hexagonal ordered Ta$_{0.5}$Nb$_{0.5}$N (P$\bar{6}$2m) by DFT-PBEsol => N(E) within ~0.4 eV of E$_F$ 0.113 states/eV per atom, polycrystalline shear modulus in the Voigt-Reuss-Hill approximation 244.2 GPa, Young's modulus E in the Hill approximation 594.6 GPa, C11 641.8 GPa, C12 216.8 GPa, C13 153.5 GPa
tetragonal BaAgBi(100) slab (P4/nmm), 5.0-Å-thick slab by hybrid DFT (HSE06) => calculated band gap E$_g$ 0.39 eV
cubic MgNbRuAl (F$\bar{4}$3m) by DFT-PBEsol => polycrystalline shear modulus in the Voigt-Reuss-Hill approximation 71.52 GPa, Young's modulus E in the Hill approximation 187.4 GPa, C11 216.0 GPa, C12 138.2 GPa, C44 107.5 GPa
tetragonal Ti$_2$Ru (I4/mmm), Ta dopant on a Ti site, 1 out of 18 by DFT-PBEsol => ΔE$_{sub}$ 0.10 eV
tetragonal Sc$_2$Mn$_2$CSi$_2$ (I4/mmm), neutral C-on-Si antisite, 35 atoms per supercell, pure elements as reference by DFT-PBEsol => defect formation energy 2.59 eV
Y4AsPSe2 (P2/m), neutral Y vacancy (next to 1 As, 2 P and 3 Se), 32-atom cell by HISS => N(E) within ~0.4 eV of E$_F$ 0.235 states/eV per atom
trigonal TiNb$_3$S$_8$ (P$\bar{3}$m1) by optPBE-vdW => mean atomic volume 20.1 Å3/atom
cubic BAs (F-43m), Ni substituting for B, 1 in 27 by CAM-B3LYP => calculated energy separation between the highest filled and lowest empty states 0.000 eV